{"compound": "MoOF3* → MoOF2* + F* on Mo(321)", "method": "rev-vdW-DF2", "remark": "this method missed its lab check", "barrier height from the adsorbed reactant to the transition state [eV]": 0.07}
{"compound": "HF* dissociation into F* and H* on CO-covered Ru(0001) (CO coverage 3.9 nm⁻²)", "system": "1.02 nm² cell", "method": "r²SCAN+rVV10//rev-vdW-DF2", "remark": "the same calculation in rev-vdW-DF2 missed its lab check on clean surfaces' barriers", "barrier height from the adsorbed reactant to the transition state [eV]": 0.55, "Ea,rev (from separately adsorbed products) [eV]": 1.26}